- Al5Ni4Ta (P4/mmm), +0.5% biaxial strain in the (001) plane: rMS-RPBEl DOS near EF (about ±0.2 eV) 0.406 states/eV per atom, ΔE vs. the undeformed cell 0.245 meV atom⁻¹, mean biaxial stress (tension positive) 1.018 GPa